Formula; Space group; Functional; Long-wavelength refractive index; High-frequency dielectric constant; Refractive index at 589 nm; Double refraction at long wavelengths; Birefringence (λ = 589 nm); Optical absorption edge at 1 μm⁻¹ (direct transitions only) [eV]
Zn2YLaAs2O2; P4mm; r2SCAN shifted to the HSE06 gap; 2.96; 8.76; 3.29; 0.178; 0.300; 2.19